First-principles data

crystal, symmetry, theory, mean distance from the B site to its first shell of neighbours [Å]
B₅AlN₃Sb₃, #6, GGA-PBE, 2.046